Calculated properties

Ce8MnS17 (C2/m) by r²SCAN -> electrons per atom (filled shells, Ce 5d) 2.0, electrons per atom (filled shells, Ce 4f) 1.0, band centre from the Fermi level (filled shells, Ce 4f) -1.48 eV, electrons per atom (filled shells, Mn 3d) 5.2, band centre from the Fermi level (filled shells, Mn 3d) -3.53 eV, electrons per atom (filled shells, S 3p) 4.5
Y2NiSn4 (Amm2) by r²SCAN -> electrons per atom (filled shells, Sn 5p) 2.8, band centre from the Fermi level (filled shells, Sn 5p) -3.00 eV
YAuIn2 (P4/mmm) by r²SCAN -> electrons per atom (filled shells, Y 4d) 2.3, band centre from the Fermi level (filled shells, Y 4d) -2.25 eV, electrons per atom (filled shells, Au 5d) 9.6, band centre from the Fermi level (filled shells, Au 5d) -4.57 eV, electrons per atom (filled shells, In 5s) 1.2, band centre from the Fermi level (filled shells, In 5s) -5.48 eV
K(UO2)2(C2O4)2(OH)·2H2O (P21/m) by r²SCAN+U -> electrons per atom (filled shells, H 1s) 0.3, band centre from the valence band top (filled shells, H 1s) -6.01 eV, electrons per atom (filled shells, C 2p) 1.9, band centre from the valence band top (filled shells, C 2p) -6.29 eV, electrons per atom (filled shells, O 2p) 4.6, band centre from the valence band top (filled shells, O 2p) -2.85 eV
ScHf2Pd3 (Imma) by r²SCAN -> electrons per atom (filled shells, Sc 3d) 1.7, band centre from the Fermi level (filled shells, Sc 3d) -2.04 eV, electrons per atom (filled shells, Hf 5d) 2.9, band centre from the Fermi level (filled shells, Hf 5d) -2.87 eV, electrons per atom (filled shells, Pd 4d) 9.2, band centre from the Fermi level (filled shells, Pd 4d) -3.95 eV
RuRh2Zn (P4/mmm) by r²SCAN -> electrons per atom (filled shells, Ru 4d) 7.1, band centre from the Fermi level (filled shells, Ru 4d) -3.24 eV, electrons per atom (filled shells, Rh 4d) 8.3, band centre from the Fermi level (filled shells, Rh 4d) -2.91 eV, electrons per atom (filled shells, Zn 3d) 10, band centre from the Fermi level (filled shells, Zn 3d) -7.30 eV
La3Pd2In3 (C2/m) by r²SCAN -> electrons per atom (filled shells, In 5s) 1.2, band centre from the Fermi level (filled shells, In 5s) -5.54 eV, electrons per atom (filled shells, In 5p) 2.0, band centre from the Fermi level (filled shells, In 5p) -1.84 eV
Sr2InO3Br (P4/nmm) by r²SCAN+rVV10 -> electrons per atom (filled shells, Br 4p) 5.7, band centre from the valence band top (filled shells, Br 4p) -2.36 eV
ZrNb2AlB8 (P6/mmm) by r²SCAN -> electrons per atom (filled shells, B 2p) 2.6, band centre from the Fermi level (filled shells, B 2p) -5.75 eV
delafossite copper gallium oxide (R-3m) by r²SCAN -> electrons per atom (filled shells, O 2p) 5.0, band centre from the valence band top (filled shells, O 2p) -4.91 eV
PbNiIn2O6 (R3) by r²SCAN+U -> electrons per atom (filled shells, Pb 6s) 0.9, band centre from the valence band top (filled shells, Pb 6s) -7.17 eV, electrons per atom (filled shells, Pb 6p) 0.9, band centre from the valence band top (filled shells, Pb 6p) -3.53 eV, electrons per atom (filled shells, Ni 3d) 8.2, band centre from the valence band top (filled shells, Ni 3d) -2.32 eV
La2Rh2Sn (P4/mbm) by r²SCAN -> electrons per atom (filled shells, Sn 5s) 1.4, band centre from the Fermi level (filled shells, Sn 5s) -7.57 eV, electrons per atom (filled shells, Sn 5p) 2.7, band centre from the Fermi level (filled shells, Sn 5p) -2.52 eV
ScPdSn (P-62m) by r²SCAN -> electrons per atom (filled shells, Sn 5p) 3.2, band centre from the Fermi level (filled shells, Sn 5p) -2.80 eV
La3Au4Zn4 (Immm) by r²SCAN -> electrons per atom (filled shells, La 5d) 2.5, band centre from the Fermi level (filled shells, La 5d) -2.54 eV, electrons per atom (filled shells, La 4f) 0.2, band centre from the Fermi level (filled shells, La 4f) -2.00 eV, electrons per atom (filled shells, Au 5d) 9.6, band centre from the Fermi level (filled shells, Au 5d) -5.09 eV
KSr2NpCl8 (P2/m) by r²SCAN+U -> electrons per atom (filled shells, K 3p) 6.0, band centre from the valence band top (filled shells, K 3p) -12.65 eV, electrons per atom (filled shells, Np 6d) 1.6, electrons per atom (filled shells, Np 5f) 4.2, band centre from the valence band top (filled shells, Np 5f) -0.28 eV, electrons per atom (filled shells, Cl 3p) 5.6
rhombohedral lanthanum tungsten nitride by r²SCAN -> electrons per atom (filled shells, La 5d) 1.2, band centre from the valence band top (filled shells, La 5d) -3.11 eV, electrons per atom (filled shells, La 4f) 0.2, band centre from the valence band top (filled shells, La 4f) -1.86 eV, electrons per atom (filled shells, W 5d) 3.4, band centre from the valence band top (filled shells, W 5d) -4.26 eV
C8H3ClN4S4 (P21/c) by r²SCAN+rVV10 -> electrons per atom (filled shells, S 3p) 3.7, band centre from the valence band top (filled shells, S 3p) -5.19 eV, electrons per atom (filled shells, Cl 3p) 5.0, band centre from the valence band top (filled shells, Cl 3p) -5.15 eV
Ca2MgGeN (P4/mmm) by r²SCAN -> electrons per atom (filled shells, Ge 4s) 1.7, band centre from the Fermi level (filled shells, Ge 4s) -7.44 eV, electrons per atom (filled shells, Ge 4p) 4.0, band centre from the Fermi level (filled shells, Ge 4p) -0.95 eV, electrons per atom (filled shells, N 2p) 4.9, band centre from the Fermi level (filled shells, N 2p) -2.02 eV
K3CeU2S6 (C2/m) by r²SCAN+rVV10 -> electrons per atom (filled shells, K 3p) 6.0, band centre from the valence band top (filled shells, K 3p) -14.99 eV, electrons per atom (filled shells, Ce 5d) 1.8, electrons per atom (filled shells, Ce 4f) 1.2, band centre from the valence band top (filled shells, Ce 4f) -0.47 eV, electrons per atom (filled shells, U 6d) 2.0
FePt6Cu5 (Immm) by r²SCAN -> electrons per atom (filled shells, Fe 3d) 6.4, band centre from the Fermi level (filled shells, Fe 3d) -4.09 eV, electrons per atom (filled shells, Pt 5d) 9.1, band centre from the Fermi level (filled shells, Pt 5d) -3.21 eV, electrons per atom (filled shells, Cu 3d) 9.7, band centre from the Fermi level (filled shells, Cu 3d) -2.42 eV
Ti2Mn (I4/mmm) by r²SCAN -> electrons per atom (filled shells, Ti 3d) 2.9, band centre from the Fermi level (filled shells, Ti 3d) -1.60 eV, electrons per atom (filled shells, Mn 3d) 6.0, band centre from the Fermi level (filled shells, Mn 3d) -1.49 eV
Ca2P2Se6 (R-3) by r²SCAN+rVV10 -> electrons per atom (filled shells, P 3p) 3.0, electrons per atom (filled shells, Se 4p) 4.7, band centre from the valence band top (filled shells, Se 4p) -1.56 eV
C14H10ClNO2 (P-1) by r²SCAN+rVV10 -> electrons per atom (filled shells, C 2p) 2.7, band centre from the valence band top (filled shells, C 2p) -4.87 eV, electrons per atom (filled shells, H 1s) 0.7, band centre from the valence band top (filled shells, H 1s) -5.61 eV, electrons per atom (filled shells, O 2p) 4.4, band centre from the valence band top (filled shells, O 2p) -4.58 eV
TlZrS2F (P21/m) by r²SCAN -> electrons per atom (filled shells, Tl 6s) 1.9, band centre from the valence band top (filled shells, Tl 6s) -3.83 eV, electrons per atom (filled shells, Tl 6p) 0.6, band centre from the valence band top (filled shells, Tl 6p) -3.67 eV, electrons per atom (filled shells, Zr 4d) 2.2, band centre from the valence band top (filled shells, Zr 4d) -3.27 eV